Formula  Space group  Method  ΔHf [eV per atom]
Mg2CrV3O11  P-1  r2SCAN+U  -2.57
CrGdOS2  #12  r2SCAN  -2.23
PtYRa2O6  #225  r2SCAN  -2.44
K7(P6O18)(NO3)·H2O  P1  r2SCAN  -2.15
Ce3N2Te2  #12  r2SCAN  -1.80
CrLi7N4  #137  r2SCAN  -0.73
Pd2Ni2TiZr2As4  #6  r2SCAN  -0.86
PuScNaCl6  #163  r2SCAN+U  -2.31
C4H2CuN2O2  #15  r2SCAN+rVV10  -0.27
AcIBr2  #63  r2SCAN+rVV10  -2.21
C6H12O14P2Zn  #2  r2SCAN+rVV10  -1.13
Cd3Ca2O5  #12  r2SCAN  -2.06
SmB6O8[B(OH)3](OH)5  P-1  r2SCAN+rVV10  -2.18
Sn3Pt12Rh  #123  r2SCAN  -0.27
Au8Co  #139  r2SCAN  0.05
InV4Hf  #216  r2SCAN  0.00